{"formula": "Si2C3", "sg": "I-4m2, No. 119", "case": "+1.2% uniaxial strain along [001]", "xc": "GGA-PBEsol", "volume [Å³/atom]": 9.4}
{"formula": "AlB2N2P", "sg": "P-6m2", "case": "at 1 GPa", "xc": "DFT-LDA", "volume [Å³/atom]": 12.2}
{"formula": "β-germanium(IV) nitride", "xc": "PET-OMat-S+D3(BJ) (machine-learned potential)", "volume [Å³/atom]": 12.5}
{"formula": "PbBeS2", "sg": "I4/mcm, No. 140", "xc": "DFT-LDA", "volume [Å³/atom]": 18.2}
{"formula": "In3ClBr2", "sg": "P-6m2, No. 187", "xc": "GGA-PBEsol", "volume [Å³/atom]": 32.5}
{"formula": "ZrMo2NbN4", "sg": "Cmmm, No. 65", "xc": "PET-MAD-S 1.6 (machine-learned potential)", "volume [Å³/atom]": 10.8}
{"formula": "HfTa2Nb4N7", "sg": "Cm, No. 8", "case": "+1% biaxial strain in the (001) plane", "xc": "PET-MAD-S 1.6 (machine-learned potential)", "volume [Å³/atom]": 11.1}
{"formula": "Cu3PS2Se2", "sg": "C2, No. 5", "xc": "GGA-PBEsol", "volume [Å³/atom]": 18.3}